Calculated properties

According to rVV10, a sheet of monoclinic ordered PdSe0.5S1.5 (Pc, No. 7) (1 ML) has an electron affinity χ of 4.79 eV.

At the HSE06 level, the tetragonal PdCaBN(100) surface (P4/nmm, No. 129) (slab thickness = 13.1 Å) shows an electron affinity χ of 2.98 eV.